Simulation summary

formula, space group, system, theory, remark, result
hydroxylated m-ZrO2(-111) with 4.5 bridging OH groups per nm², -, "reaction O-H* + TaCl5 → O-TaCl4* + HCl (first ligand exchange), surface cell area 1.33 nm²", RPBE//r²SCAN+rVV10, r2SCAN+rVV10 missed its lab check on barriers; the saddle covers only part of the step, "ETS relative to separated reactants -0.19 eV; maximum uphill energy along the full pathway through desorption, from any state to any later one 0.72 eV"
a 3-atom Nb cluster on bare monoclinic HfO2(-111), -, unreacted with the surface, DFT (PBEsol), "the same calculation in r2SCAN+rVV10 missed its lab check; the heaped form may be barely stable, or a saddle", heaped or upright minus flat-lying energy difference 2.07 eV
rutile SnO2, P42/mnm, "Cr on Sn's site, charge +2, spin 1, about C2v symmetry, nucleus: Cr with 6 O at 1.67 to 2.26 Å, part of the defect and with the most spin", DD-PBE0 on HSE06 geometries, -, spin density integrated over the atom's Voronoi cell 1.179 electrons
the aqueous half-reaction [WOF3(H2O)2] + H⁺ + e⁻ ⇌ [WF3(OH)(H2O)2], -, -, ωB97M-V/SMD//B3LYP-D4 with 12 explicit outer waters, the method's mean absolute error on like measurements is 0.19 V, standard reduction potential vs. SHE -0.78 V
V_O near the interface of HfO2/SiO2 on Si0.75Ge0.25(001) pseudomorphically strained to Si, -, "0.7 Å into the amorphous SiO2 from interface 1, the upper (001) face of Si0.75Ge0.25 against SiO2, total charge 0, reaction: Si-Si + H2O → Si-OH + H-Si", HSE06 + transition-state theory with a kT/h prefactor, one path at one site in one model; not checked against measurements, "log10 kf (kf in s⁻¹, ZPE-corrected) at 125 °C 5.5; log10 kf (kf in s⁻¹, ZPE-corrected) at 400 °C 8.8; log10 of the reverse-reaction rate per second with zero-point vibrational energy correction, 125 °C -14.0; log10 of the reverse-reaction rate per second with zero-point vibrational energy correction, 400 °C -2.7"
CF* → C* + F* on N-precovered Ru(0001) (5.9 N atoms/nm²), -, 1.02 nm² surface supercell, harmonic transition-state theory on rev-vdW-DF2, this method missed its lab check on clean surfaces' barriers, "log10 of the forward rate coefficient in s⁻¹ at 200 °C -3.4; log10 of the forward rate coefficient in s⁻¹ at 300 °C -0.6; log10 of the forward rate coefficient in s⁻¹ at 400 °C 1.4; common logarithm of the rate constant of the back reaction in s⁻¹ per site, at 300 °C and unit coverages 3.1"
Mn_3 cluster on Si(111):H with each top-layer Si atom bonded to one H, -, "lowest-energy configuration found, surface reaction allowed", rev-vdW-DF2, "the same calculation in r2SCAN+rVV10 missed its lab check; an atom lies within the surface; includes the cost of raising sunken adatoms to the surface; it reacts with the surface, and a lower structure may well be missing; its magnetic state differs between methods", Eb/n relative to isolated adatoms (positive = attractive) 0.23 eV
reaction Zn(C2H5)(dmap)* → Zn(C2H5)* + dmap* on Ni(111), -, dmap: 1-dimethylamino-2-propoxide, rev-vdW-DF2, this method missed its lab check, transition-state energy relative to the adsorbed reactant 0.23 eV; energy of the activated complex relative to the reactant in the gas phase -2.08 eV
oxidative addition reaction RhH(PF3)3 + CH4 → RhH2(CH3)(PF3)3 in the gas phase, -, -, ωB97X-D3(BJ), -, entropy of reaction at 298 K and 1 bar -145.4 J/(mol K); ΔZPE of reaction 5.1 kJ mol⁻¹
AlF3, -, "recoiling Al atom, α-AlF3 structure, bonded to 6 F, 176-atom cell at 0 K, kicked about 3° off [11-20], 38° from pointing at a bonded neighbour, on a line that passes 0.2 Å from the Al atom 4.8 Å ahead, one trajectory after a recoil of 61.6 eV", r²SCAN molecular dynamics, -, distance between the recoiling atom and its original site 406.91 fs into the recoil 2.67 Å; distance between the recoiling atom and its original site 607.14 fs into the recoil 2.78 Å
Si2N2O, Cmc21, "Fe on Si's site, net spin 3 μB at charge +1 and 4 μB at charge 0", r2SCAN meta-GGA, the spin is unsure; such energies were too low in their lab check, "photon energy of vertical emission on electron capture at charge +1, if radiative 4.78 eV; optical ionization energy (vertical) for hole detrapping from charge +1 0.85 eV"
methyl-terminated OSG (SiCOH) with Me/Si = 1.0 (Si22C22O33H66 cell), -, "reaction Si-CH3 + CH3OH → Si-OCH3 + CH4 of one molecule with one Si-CH3 bond, for one 1.85 Å Si–C bond selected for low transition-state energy, attacked Si coordinated by 2 O and 2 C, leaving C by 3 H and 1 Si, at 111°, 111° and 112° to the breaking bond", transition-state theory on r²SCAN+rVV10, not checked against measurements; the glass is a bond-switching model; may be several orders of magnitude too high; no tunnelling or back reaction, intrinsic rate constant at 25 °C with the molecule in place at the bond (log10 of the value in s⁻¹) -16.5; reaction rate per bond at 25 °C in equilibrium with a gas reservoir at 1 bar (log10 of the value in s⁻¹) -19.1
N solute at the bcc W Σ17(530)[001] STGB, -, "interstitial segregant, 3.42 atoms/nm² of boundary", r2SCAN meta-GGA, the solute changed the boundary's structure, shortest nitrogen-tungsten distance 2.01 Å; Bader partial charge on the N solute -1.61 e; additional expansion perpendicular to the boundary plane vs. the clean boundary 0.16 Å
amorphous oxide with a metal composition of In:Ga:Zn = 1:3:2, -, "O atom (of a hydroxyl; neighbours Zn at 2.00 Å (which has 5 O), In at 2.26 Å (4 O); H at 0.965 Å; 0.97 Å from the defect) at interstitial H (charge -1; as a hydroxyl; nearest metals Ga at 2.4 Å, Zn at 2.4 Å, In at 2.7 Å, Ga at 3.0 Å and Ga at 3.0 Å)", HSE06 on r²SCAN geometries, "such values missed their lab check; a learned potential made the glass; metals trap two of the electrons, and in HSE06 such forms are almost never as stable as charge +1", ¹⁷O quadrupolar coupling constant C_Q -7.13 MHz; ηQ 0.33
gaseous W(CO)5(NMe3), -, name: pentacarbonyl(trimethylamine)tungsten, ωB97M-V//ωB97X-D3(BJ), -, E(cation//cation) − E(cation//neutral) -0.26 eV; E(anion//anion) − E(anion//neutral) -0.33 eV
"Si0.5Ge0.5(100)-(2×1), with one H on each dimer atom", -, "recoil ejection of SiH from the surface, kick along the outward normal to the group SiH as a whole, which has 2 Si-Si and 1 Si-Ge bonds to the surface and whose Si lies 1.54 Å below the highest atom, 1.22 nm² cell at 0 K", r²SCAN+rVV10 on r²SCAN geometries, not checked against measurements, energy to remove a neutral SiH fragment to infinity without any relaxation 7.10 eV
Al7BN8, "Cm, no. 8", "substitutional Re on the B site (Re_{B}), ordered alloy", r2SCAN meta-GGA, this charge state isn't settled, nearest-neighbor Re-N distance (charge state -1) 2.10 Å; magnitude of the Re displacement from its lattice site for defect charge -1 0.48 Å
GaAs (F-43m) with Mn replacing 3.12% of the Ga atoms (6.9×10²⁰ cm⁻³), -, "non-SOC calculation, ordered array of charge-neutral dopants, undoped r2SCAN cell parameters, dopant point group -43m", LAK on r²SCAN geometries, not checked against measurements, Bloch character of the unfolded band at the Fermi energy 79 %; proportion of the band's wavefunction weight on Mn sites at E = EF 9.6 %; pre-doping band weight on the replaced atom at EF 0.9 %
"SiH3SiHSiH3/Mo3Si(110) (Si-terminated, Si precoverage 8.9 nm⁻²)", -, 1.35 nm² surface supercell, rev-vdW-DF2, -, Bader charge on the adsorbate (net) 0.17 e; adsorption-induced work function change -0.27 eV; highest unscaled harmonic adsorbate frequency ω_max 2161 cm⁻¹
α-cristobalite SiO2(101) with 4.9 single silanols per nm², -, "reaction O-Ta(NtBu)(NMe2)2* + NH3 → O-Ta(NtBu)(NH2)(NMe2)* + HNMe2 (co-reactant's ligand exchange; following O-H* + Ta(NtBu)(NMe2)3 → O-Ta(NtBu)(NMe2)2* + HNMe2; the grafted Ta is bonded to one O of the surface), 1.63 nm² cell", HSE06-D3(BJ)//r²SCAN+rVV10, not checked against measurements, "adsorption energy prior to reaction (negative values indicate binding) -0.59 eV; ΔE from infinitely separated reactants to infinitely separated products 0.20 eV; ΔE_rxn (separated reactants → separated products, best site found) 0.15 eV; ΔE (separated reactants → adsorbed products, before desorption) -0.33 eV; energy cost of releasing the product molecule from the surface into the gas phase 0.53 eV"
am-In2O3, -, "O atom (bonded to 3 In at 2.07 to 2.18 Å), quenched structure 5, no defects", LAK on r²SCAN geometries, such values missed their lab check; a learned potential made the glass, ¹⁷O quadrupolar coupling constant C_Q 4.70 MHz
Se-doped 3C-SiC (F-43m) with 3.12% of the C sites substituted (1.5×10²¹ cm⁻³), -, "periodically repeated neutral dopants, lattice constants fixed at the undoped r2SCAN values, no SOC", r2SCAN meta-GGA, not checked against measurements, dopant-induced VB edge shift (host-core reference) -0.085 eV; fraction of spectral weight preserved at the valence band edge 99 %; projection of the VBM state onto Se 3.0 %; doping-induced conduction band edge shift (aligned at the host cores) -0.190 eV; retained spectral weight at the conduction band minimum (CBM) 99 %; proportion of the CBM wavefunction residing on Se 2.7 %
H-terminated Ge(001)-(2×1), -, "reaction GeCl2(g) + H* → GeHCl2* (insertion in a surface bond) at a surface Sn atom next to Ge, surface cell area 2.56 nm²", transition-state theory on ωB97M-V//r²SCAN+rVV10 with a CCSD(T) cluster correction, not checked against measurements, "decadic logarithm of the rate per available site in 1/s, from the gas phase over the barrier, at 1 Torr and 300 °C -2.6; decadic logarithm of the rate per available site in 1/s, from the gas phase over the barrier, at 1 Torr and 400 °C -2.0; decadic logarithm of the rate per available site in 1/s, from the gas phase over the barrier, at 1 Torr and 500 °C -1.5; common logarithm of the rate constant in s⁻¹ for the adsorbed reactant to cross the barrier at 300 °C 3.1; common logarithm of the rate constant in s⁻¹ for the adsorbed reactant to cross the barrier at 400 °C 4.5; common logarithm of the rate constant in s⁻¹ for the adsorbed reactant to cross the barrier at 500 °C 5.6"
the reaction Al(CH3)2Cl* → Al(CH3)Cl* + CH3* on Al/Ni-terminated NiAl(110) precovered with 2.4 dmap per nm², -, "1.64 nm² cell, dmap: 1-dimethylamino-2-propoxide", harmonic transition-state theory on r²SCAN+rVV10//rev-vdW-DF2, "the same calculation in rev-vdW-DF2 missed its lab check on clean surfaces' barriers; the layer has a lower arrangement that the search missed; the barrier may be too high, as the path starts above the reactants' lowest state; the layer rearranges into a higher form than its reference, and a lower one may exist; any barrier to entering the layer is left out; may be too fast, as any rise to the separated fragments isn't counted", "log10 of the probability of reaction per impinging gas molecule at 300 °C, provided the layer does not block it -1.7"